When gaseous SiCpH (name: (cyclopentadienyl)hydridosilicon) is calculated with binary-encounter-Bethe (BEB) theory on G0W0 levels//ωB97X-D3(BJ) (remark: not checked against measurements), the electron energy at which the ionization cross section peaks is 65 eV.
We ran HSE06 on a Te(O) center in monoclinic ZrO2 (charge +1, spin 1/2, on the O site with 3 Zr at a mean 2.09 Å, about C1 symmetry, nucleus: Zr with 6 O at 2.04 to 2.31 Å and 1 Te at 2.71 Å, 2.71 Å from the atom with the most spin) (remark: this charge is never the stable one; the sign means little, as η is near 1) and found that its quadrupolar coupling constant of ⁹¹Zr is 25.8 MHz and its η is 0.93.
We ran r2SCAN+rVV10 on methanol adsorbed on clean GaP(110) (non-dissociative adsorption, θ = 0.80 nm⁻²) (remark: this method missed its lab check) and found that its electronic adsorption energy ΔE_ads, exothermic negative is -1.14 eV.
When the reaction Ru(C6H6)(chd)* → Ru(cyclo[CH2CHCHCHCHCH])(C6H6)* + H* on Ru(0001) precovered with 7.5 CO per nm² (1.59 nm² cell, chd: 1,3-cyclohexadiene) is calculated with rev-vdW-DF2 (remark: this method missed its lab check on clean surfaces' barriers; any barrier to entering the layer is left out), the Ea,app (from the gas-phase reactant) is -1.02 eV.
When Ti segregated to the coincidence interface between Cu(111) and Al-terminated wurtzite AlN(0001) (one impurity atom per 0.72 nm², near-coincidence match of 13:9 surface cells, in-plane rotation 13.9°, misfit accommodated by straining AlN -2.2% and -2.2%) is calculated with RPBE (remark: the same calculation in r2SCAN missed its lab check; an idealized interface, with no sites tried inside the AlN; the conductor would break within itself first; includes a transfer of charge that parted faces wouldn't have), the Rice-Wang ΔW_sep per solute, solute retained on the cleaved AlN surface (< 0 embrittling) is 1.54 eV.
We ran r2SCAN on a Pd(i) center in tungsten oxide (WO3) (P2_1/c, monoclinic) (remark: the spin is unsure; a lower state may be missing) and found that its number of singly occupied orbitals in the +4 charge state is 0.0, its number of singly occupied orbitals in the +3 charge state is 1, its number of singly occupied orbitals in the +2 charge state is 0.0, its number of singly occupied orbitals in the +1 charge state is 1, its number of singly occupied orbitals in the 0 charge state is 0.0 and its m_loc(Pd), q = +3, PAW-sphere projection is 0.60 μ_B.
When an ordered monolayer of the alcohol C10H5F17O (R-OH → RO* + H*, R = 1H,1H,2H,2H-perfluorodecyl, H* on a surface anion) on bare hexagonal La2O3(0001) (2.49 molecules per nm², 1 per cell) is calculated with optB88-vdW on rev-vdW-DF2 geometries (remark: this kind of calculation missed its lab check; such changes were mostly too negative; includes a rearrangement of the surface), the WF shift vs. uncoated substrate (flat-band vacuum-level step) is -1.10 eV.
We ran HSE06 on r2SCAN geometries on the metal with the most spin at an O vacancy holding one H (charge 0; with one electron trapped on metals) in amorphous In-Ga-Zn-O (In:Ga:Zn = 1:3:2) (remark: not checked against measurements; a learned potential made the glass; this method's Ga and In couplings were 30 to 70% too small in two measured radicals; the isotropic part lacks core polarization; such forms are almost never the stable ones; some sites may ionize in a larger cell; some sites have a separate and much higher structure than the next lower charge's) and found that its isotropic ⁶⁹Ga hyperfine coupling, mean over 17 sites where that is Ga is 2206 MHz, its minimum ⁶⁹Ga A_iso over 17 sites where that is Ga is 629 MHz, its highest isotropic ⁶⁹Ga hyperfine coupling constant among 17 sites where that is Ga is 3988 MHz and its 1σ spread of ⁶⁹Ga A_iso over 17 sites where that metal is Ga is 948 MHz.
When lithium- and phosphorus-codoped wurtzite AlN, with 12.5% and 12.5% of cation sites occupied, respectively (0 GPa, one Al36Li6P6N48 quasirandom supercell, spatially uniform +P to −P switching through P6_3/mmc) is calculated with r2SCAN+rVV10, the volume per cation site at the transition state is 19.32 Å³, the c/a ratio at the transition state is 1.280 and the computed E_gap (at the transition state) is 0.88 eV.
We ran HSE06 on an O vacancy near the interface of amorphous Al2O3 on β-Ga2O3(-201) (3.1 Å into the amorphous Al2O3 from interface 1, at a site bonded to 3 Al, Fermi level at the VBM of β-Ga2O3, against O2 molecules) (remark: one site in one model; a lower structure may be missing; not checked against measurements) and found that its formation energy of the defect with charge q = +2 is -2.77 eV.
When a Rh(Al) center in corundum (Al2O3) (charge -3, spin 1/2, about C1 symmetry, nucleus: Rh with 3 O at 2.05 to 2.12 Å and 1 Al at 2.29 Å, part of the defect and with the most spin) is calculated with r2SCAN on HSE06 geometries (remark: transition-metal guests' couplings missed their lab check; this charge is never the stable one; the orbital term is left out, and may be large), the isotropic ¹⁰³Rh hyperfine coupling a is 108 MHz and the anisotropic ¹⁰³Rh hyperfine constant b (A∥ = a + 2b) is 23.0 MHz.
When COOH* on PhEt-covered Mo(321) (1.2 PhEt nm⁻²) (1.67 nm² cell, PhEt: ethylbenzene) is calculated with rev-vdW-DF2 (remark: this method missed its lab check on clean surfaces), the formation energy relative to H2O(g), CH4(g) and H2(g) is 0.31 eV.
We ran HISS on a vacant O site near the interface of orthorhombic-phase HfO2(100) on amorphous SiO2 (1.9 Å from interface 1 in a-SiO2, coordinated by 2 Si) (remark: one site in one model; the defect moves or rebonds away from this site; not converged with the cell's size; the same calculation in HSE06 missed its lab check) and found that its position of the +2/0 level above the valence-band top of orthorhombic HfO2 is 2.89 eV.
We ran PBEsol on a Co(i) center in diamond-cubic Ge (Fd-3m, cubic) (q = +1, 2 unpaired spins) and found that its distance between Co and its 4 nearest Ge neighbours is 2.52 Å and its d(Co–Ge) for the 5th–10th nearest Ge atoms is 2.85 Å.
We ran r2SCAN on substitutional F on the O site in amorphous In-Ga-O (In:Ga = 1:5) (site: O, original bonds: O–Ga 1.84 Å, O–Ga 1.87 Å, O–In 2.09 Å) (remark: a learned potential made the glass; not checked against measurements; one site in one model; includes a lasting rearrangement of the glass) and found that its reaction energy Er for occupying the vacant O site from ½F2 (charge state going from 0 to +1, electron chemical potential at the CBM, negative if downhill) is -4.99 eV.
We ran HISS on low-density amorphous InGaZnO4 (5.53 g/cm³) with an O vacancy (32 sites able to capture electrons sampled, EF − E_CBM = 0) (remark: a learned potential made the glass; not checked against measurements) and found that its fraction of sites for which q = +2 is the stable charge state is 9 %.
We ran r2SCAN + one-dimensional multiphonon theory with HSE06 coupling on the F(i)-P(N) associate in alpha-GaN (M_tot = 1 μ_B at q = +2, M_tot = 0 μ_B at q = +1, metastable state at q = +1) (remark: it has rearranged away from the named sites; one charge is never the lowest (negative U); other routes probably dominate; depends on where the coupling is taken; such values missed their lab check badly, and real capture can be far faster) and found that its electron capture cross-section σn at 300 K via direct multiphonon emission, defect charge q = +2 before capture is 1.6e-16 cm².
We ran optB88-vdW//rev-vdW-DF2 on CH4(ads) on Ir(100) (remark: the same calculation in rev-vdW-DF2 missed its lab check) and found that its adsorbate binding energy (negative = attractive) is -0.18 eV.
When an In atom (bonded to 5 O at 2.08 to 2.18 Å) in amorphous In-Ga oxide (In:Ga = 2:1) (defect-free, quenched sample 3) is calculated with HSE06 on r2SCAN geometries (remark: such values missed their lab check, which had only other elements; a learned potential made the glass), the indium-115 quadrupolar coupling C_Q is 237 MHz.
We ran PBE0-D3(BJ)/SMD//B3LYP-D4 on neutral hydrolysis of the Si–O bond in the Sn silicate model cluster SiF3-OSn(OH)3 in water (associative mechanism, in pure water, 3 extra water molecules treated explicitly) (remark: this method missed its lab check; includes the metal's uptake of water; the metal may hold too few waters; forms with a further bridge, which can be much lower, were left out) and found that its Gibbs free energy of the product complex relative to the separated reactants at 25 °C is -23.9 kJ/mol.
When a freestanding (001)-oriented HfO2 thin film 6 cation layers thick, cut from the ferroelectric orthorhombic Pca2_1 phase (polar axis c, 1×2 cell, with 2 × (OH⁻ added on the positive face and H⁺ added on the negative face), doped with 2 N for O and 1 O vacancy per 52 Å² cell, dopants in the middle layers) is calculated with r2SCAN+rVV10 (remark: not checked against measurements; the doped film is only metastable; includes a rearrangement of a face), the N dopant formation energy with NH3 as the source and H2O as the sink is 3.084 eV per N.
We ran LAK + Landauer transport on Mg at the Σ11 (332)[1-10] symmetric tilt grain boundary in fcc Al (substituted for Al, areal solute concentration 0.89 atoms/nm²) (remark: the same calculation in r2SCAN missed its lab check on pure metals' clean boundaries; may not be converged) and found that its solute contribution to the specific grain boundary resistance is -0.003 fΩ m², its resistance-area product is 0.378 fΩ m², its mean electron reflectivity is 34.0 % and its ballistic Landauer conductance per unit area is 0.8988 ×10¹⁵ S/m².
When zinc in place of an zirconium atom in amorphous Ni50Zr50 (averaged over sites) is calculated with PBEsol on r2SCAN geometries (remark: not checked against measurements; a learned potential made the glass; only 2 sites gave a value), the substitution energy relative to bulk Zn and bulk Zr is 0.02 eV.
When the band of the bend of OH bonded to Si (mixed with the Si-O stretch of OH bonded to Si; motion of the slab's own bonds; 3 modes per cell) at the reacting site after the step O-SiMe3* + HfCl4 → O-HfCl3* + SiMe3Cl (earlier: SiMe3(NMe2) binds at O-H and loses NMe2 as HNMe2) on hydroxylated α-cristobalite SiO2(101) (single silanols, 4.9 OH/nm²) (in-plane cell area of 1.6 nm²) is calculated with PBEsol (remark: not checked against measurements; the product may have lower forms; less sure, as it couples to atoms that were held), the infrared intensity per cell for polarization perpendicular to the surface is 110 km/mol.
When the Si(Al)-Ca(Al) associate in 2H-AlN (most favourable atomic arrangement for each defect charge) is calculated with HSE06 (remark: the spin is unsure; the pair may not be bound; not checked against measurements), the lowest of the three principal elastic dipole components, charge +2, Fermi level pinned to the VBM (positive = lattice dilation) is 4.7 eV, the median eigenvalue of Pij for q = +2 and EF = Ev (positive = lattice expansion) is 8.5 eV and the P_max(q = +2, EF = E_VBM), largest eigenvalue of the elastic dipole tensor (positive = expansion) is 21.2 eV.
When monolayer In2S2Se in the α-In2Se3 structure with atomic sequence S–In–S–In–Se from bottom to top (polar form with its fourfold metal at the bottom, uniform polarization reversal at fixed lattice, starting from fourfold metal below and sixfold above, s = path length over all atoms) is calculated with r2SCAN+rVV10 (remark: not checked against measurements), the electrostatic potential difference at s = 0.37 Å (top vacuum minus bottom vacuum) is -1.40 V, the electrostatic potential difference at s = 0.74 Å (top vacuum minus bottom vacuum) is -1.30 V, the electrostatic potential difference at s = 1.12 Å (top vacuum minus bottom vacuum) is -1.13 V, the electrostatic potential difference at s = 1.49 Å (top vacuum minus bottom vacuum) is -0.87 V, the electrostatic potential difference at s = 1.87 Å (top vacuum minus bottom vacuum) is -0.54 V and the electrostatic potential difference at s = 2.26 Å (top vacuum minus bottom vacuum) is -0.19 V.
When a Fe cluster of 2 atoms on the Si(111) surface, each top Si site bearing a single CH3 (most stable cluster geometry obtained, surface reaction not included) is calculated with PBEsol (remark: the same calculation in r2SCAN+rVV10 missed its lab check; may include a change of the surface itself; an atom lies within the surface; the lowest form lies wholly beneath the top layer; the flat form isn't level), the −E_form per atom of the adsorbed cluster, relative to isolated adatoms (positive = stable) is 0.11 eV and the adatom detachment energy (one atom, final state an isolated adatom) is 0.22 eV.
When an O atom (bonded to 3 Ga; 2.77 Å from the defect) at interstitial H (charge +1; as a hydroxyl; nearest metals Ga at 2.3 Å, Ga at 2.6 Å, Ga at 2.7 Å, Ga at 2.7 Å and Ga at 2.9 Å) in amorphous Ga2O3 is calculated with r2SCAN (remark: such values missed their lab check; a learned potential made the glass), the ¹⁷O quadrupolar coupling constant C_Q is 5.09 MHz and the quadrupole asymmetry parameter η is 0.33.
When the surface step Ti(CH3)Cl3* → TiCl3* + CH3* on Si-terminated C54-TiSi2(111) with a preadsorbed N(CH3)2 coverage of 3.7 nm⁻² (in-plane cell area 1.36 nm²) is calculated with RPBE//rev-vdW-DF2 (remark: the barrier may be far too high, as the path may not begin at the reactant's lowest pose; it binds differently on the clean surface), the ΔEa,app (covered − clean), with gas-phase reference states is 0.58 eV.
We ran RPBE on r2SCAN+rVV10 geometries on a shorted capacitor of tetragonal (P4mm) BaTiO3 (001) on SrO-ended SrRuO3(001) and under Pd(001) (17 cation planes thick, ending in TiO2, cubic perovskite SrRuO3 and fcc Pd strained to fit the film, abrupt single-domain model, polarized away from the top interface) (remark: not checked against measurements; sensitive to spin; a band edge is near the Fermi level in r2SCAN+rVV10, so carriers may spill into the film) and found that its out-of-plane electric field in the film (negative when opposite to the polarization) is -1.2 MV/cm.
We ran r2SCAN on HSE06 geometries on interstitial H next to interstitial H in ZrSiO4 (I41/amd) (charge -1, spin 1/2, about C1 symmetry, nucleus: O with 1 Si at 1.61 Å and 2 Zr at 2.18 to 2.27 Å, 2.27 Å from the atom with the most spin) (remark: this charge is never the stable one) and found that its eQV_zz/h at the ¹⁷O nucleus is 3.09 MHz and its spin density integrated over the atom's Voronoi cell is 0.021 electrons.
We ran LC-ωPBE-D3(BJ)/SMD//B3LYP-D4 on H3PO4-assisted hydrolysis of the Si-O bond of Si(C6H5)(OH)2-OSiH3 in water (cluster model of a low-k film or silane monolayer) (3 extra explicit H2O, [etchant] = 1 M, associative alternative to the lowest pathway found) (remark: this method missed its lab check) and found that its Δ‡G at 25 °C (greatest increase from the reactants or any preceding local minimum) is 80.5 kJ/mol.